First-principles data

When InGaAlAs3 in P3m1 is calculated with DFT (r2SCAN), the arithmetic mean of the Voigt and Reuss shear moduli is 38.52 GPa, the Hill-averaged Young's modulus is 97.31 GPa, the elastic constant C11 is 126.3 GPa, the elastic constant C12 is 42.34 GPa and the elastic constant C13 is 35.36 GPa.